DFT results

| formula | symmetry | theory | remark | result | experiment |
|---|---|---|---|---|---|
| Tb2FeC4 | Ibam | r2SCAN | - | K_0 152 GPa | - |
| ScNi2B2C | I4/mmm | r2SCAN | - | K_0 211 GPa | - |
| CuAlSnS4 | Imma | r2SCAN's bands fitted to HSE06's (with spin-orbit coupling) | - | E_g of the adopted band structure in HSE06 with spin-orbit interaction 1.46 eV | - |
| TiNb2O6 | P42nm | r2SCAN | - | E_f -2.96 eV atom⁻¹ | - |
| TiMoAl6 (112) surface | P4/mmm | r2SCAN | - | WF 4.36 eV | - |
| Fe2PdAl2B2 | Cmmm | r2SCAN | - | K_0 200 GPa | - |
| Ti2V4O9 | P-3c1 | r2SCAN+U, with HSE06's ε∞ | - | highest zone-centre phonon wavenumber with the longitudinal-optical (LO) correction 726 1/cm; maximum refractive index n over all polarization directions 3.73 | - |
| HgSbAs | R3m | r2SCAN, from the optical spectrum | - | plasma frequency of the Drude term 2.24 eV | - |
| ThTa2O7 | C2/m | r2SCAN | - | electronic part of the relative permittivity at the r²SCAN level 4.97 | - |
| Ruddlesden-Popper Ca3Ti2O7 | - | the Bethe-Salpeter equation (on r2SCAN's bands) | - | E_b^BSE (lowest singlet exciton) 0.527 eV; singlet–triplet exchange splitting of the lowest exciton 17.0 meV; oscillator strength of the first bright exciton along its strongest polarization direction 0.64 per nm³; total oscillator strength density of the lowest-lying bright exciton 0.21 per nm³; E(first non-dark singlet) − E(S_1) 47 meV; energy of the first bright exciton relative to the lowest singlet exciton 104 meV | - |
| TiNiSi-type LaPdSn (101) surface | - | r2SCAN | - | surface energy 0.81 J/m^2 | - |
| KScO2 | R-3m | r2SCAN | - | total magnetic moment per atom 0.00 μB/atom | - |
| Na3BS3 | C2/c | r2SCAN+rVV10 | - | K_0 25 GPa | - |
| Sc4TaRu5 | P4/mmm | the bands' velocities (r2SCAN, with PBEsol's spin-orbit correction) | - | plasma energy ħω_p calculated with r2SCAN, including any SOC shift 5.68 eV | - |
| LaIr2Zn4 | I4/mmm | r2SCAN | - | mean atomic volume 16.3 Å^3/atom | - |
| Sr2Zr7O16 | R-3 | HSE06 | - | calculated E_gap 5.73 eV | - |
| La7Ni3 | P63mc | PBEsol | - | K_0 45 GPa | - |
| GeSb2Te4 | R3m | HSE06 | - | calculated minimum direct band gap 0.43 eV | - |
| Mg3FeAl3Ge2 | P-62m | r2SCAN | - | E_f -0.12 eV atom⁻¹ | - |
| Nb2V3Si4 (011) surface | P21/c | r2SCAN | - | surface energy 2.29 J/m^2 | - |
| Sc2Pt3Al5 | Cmc21 | r2SCAN | - | calculated density 7.97 g/cm^3; energy above the lowest-energy combination of other phases 29 meV/atom; cohesive energy 5.37 eV atom⁻¹; electronic DOS g(E_F) 0.42 per eV per atom | - |
| Sr2MgAl7 | P-4m2 | r2SCAN | - | calculated density 2.83 g/cm^3; energy above the lowest-energy combination of other phases -3 meV/atom; cohesive energy 3.30 eV atom⁻¹; electronic DOS g(E_F) 0.22 per eV per atom | - |
| Ag2MnV2O7 | P-421m | r2SCAN+U | - | calculated density 4.41 g/cm^3; energy above the lowest-energy combination of other phases 83 meV/atom | - |
| CuTaO3 (110) surface | C2/m | r2SCAN | - | surface energy 0.75 J/m^2 | - |
| Li4Ni(AsO4)2 | P21/c | r2SCAN+U | the magnetic order is undecided | total magnetic moment per atom 0.13 μB/atom | - |
| PdCu5Al2 | Pbam | r2SCAN, from the optical spectrum | - | plasma frequency of the Drude term 7.02 eV | - |
| Mg3V2O8 | Cmce | r2SCAN | - | maximum directional lattice thermal conductivity at 300 K from the Boltzmann transport equation with r2SCAN 10.59 W/(m·K) | - |
| Y3InSe6 | R3 | r2SCAN | - | mean atomic volume 28.1 Å^3/atom | - |
| MgSc2Te4 | Fd-3m | an optimally tuned hybrid with spin-orbit coupling | - | calculated E_gap 1.24 eV | - |
| CoTiO3 | R-3 | r2SCAN+U | - | calculated density 4.97 g/cm^3; energy above the lowest-energy combination of other phases -1 meV/atom | density = 5 g/cm³ |
| Sc3Ru3CP2 | P-62m | r2SCAN | - | total magnetic moment per atom 0.00 μB/atom | - |
| ZnGaAlO4 | Imma | HSE06 | - | lattice thermal conductivity κ_a at 300 K (Boltzmann transport, HSE06 hybrid functional) 23.67 W/(m·K); HSE06-BTE κ_l ∥ b at 300 K 24.40 W/(m·K); HSE06 lattice thermal conductivity κ_lat in the c direction at 300 K from the phonon Boltzmann equation 23.00 W/(m·K); κ-weighted median phonon MFP (HSE06, BTE, 300 K) 129.5 nm; κ_L,avg (300 K, isotopically pure, BTE, HSE06) 24.15 W/(m·K); Γ_4ph/Γ_total of heat-carrying modes (300 K, BTE, HSE06) 2.6 % | - |